First-principles data

CoAgAl2 (P4/mmm); GGA-PBE; mean density of states in a window of roughly ±0.2 eV centred on E_F: 0.302 states/eV per atom; avg. Fermi velocity v_F: 6.961 10⁵ m/s; electron spin polarization in an energy window around E_F: 13.67 %; max. atomic spin moment m_s: 0.593 μ_B
AgZr2 (I4/mmm), on the lattice of CuZr2; GGA-PBE; mean density of states in a window of roughly ±0.2 eV centred on E_F: 0.560 states/eV per atom
CaMgNb2P4 (P4/mmm); GGA-PBE (remark: without LO-TO splitting); highest phonon wavenumber at q = 0 (without LO–TO splitting): 445 1/cm
WMo3S8 (P-6m2), -0.75% uniaxial strain along [11-20]; r²SCAN; computed E_g (direct): 1.717 eV
Ti3GeO8 (Cm), +3% biaxial strain in the (100) plane; GGA-PBEsol; a-axis length: 10.05 Å; lattice parameter b: 3.857 Å; c: 7.693 Å; ρ: 4.152 g/cm3; mean distance to the closest neighbouring atom: 1.923 Å; shortest Ti–X distance (X in the first shell): 1.932 Å
Pb2GeSe3 (P-3m1), P-3m1 order with 17% unlike pairs; GGA-PBEsol; mean atomic volume: 25.9 Å^3/atom
L12 LuAl3, -1% biaxial strain in the (001) plane; GGA-PBE; mean atomic volume: 18.2 Å^3/atom
W3Nb3Al2C4 (P3m1); GGA-PBEsol; mean density of states in a window of roughly ±0.4 eV centred on E_F: 0.473 states/eV per atom
PbSrHf2O6 (Pmm2); MACE-MPA-0 (machine-learned potential); Voigt–Reuss–Hill shear modulus: 69.60 GPa; VRH Young's modulus: 180.6 GPa; Voigt-Reuss-Hill Poisson ratio ν_VRH: 0.297; longitudinal wave velocity of the polycrystalline aggregate: 5.297 km/s; aggregate shear-wave velocity V_S: 2.844 km/s; Θ_D (elastic): 388.3 K
Hf3V6W4As (P6_3/mmc); GGA-PBE; mean atomic volume: 17.3 Å^3/atom
YSc2N3 (P-3m1), -0.8% uniaxial strain along [1-100]; GGA-PBEsol; energy relative to the unstrained structure: 0.852 meV per atom; σ (uniaxial, tension positive): -2.783 GPa
GeSi2C2Sn (Imm2), +1.5% biaxial strain in the (010) plane; TPSS; mean density of states in a window of roughly ±0.2 eV centred on E_F: 0.252 states/eV per atom